Simulation summary

[harmonic transition-state theory on r²SCAN+rVV10//rev-vdW-DF2] fragmentation of adsorbed Ti(CH3)Cl3 into TiCl3 and CH3 adspecies on Al-terminated Al3Ti(110) (remark: the same calculation in rev-vdW-DF2 missed its lab check on barriers; the program warned about an electronic state): log10 of the forward rate constant in s⁻¹ (200 °C) = 7.9, log10 of the forward rate constant in s⁻¹ (300 °C) = 9.0, log10 of the forward rate constant in s⁻¹ (400 °C) = 9.8, log10 of the reaction probability per collision from the gas (300 °C) = 0.0
[vdW-DF2] Ta(NMe2)5 adsorbed on bare θ-TaN(0001), ending in Ta, coverage 1.12 per nm², reacted: split into TaC8H23N4 (on Ta), C2H6N (on Ta) and H (on Ta), 1 Ta-N and 1 C-H bonds opened (remark: the same calculation in r2SCAN+rVV10 missed its lab check; the surface is metastable, as it has a lower form; other products may be lower): reactive adsorption energy from the gas (negative if exothermic) = -2.26 eV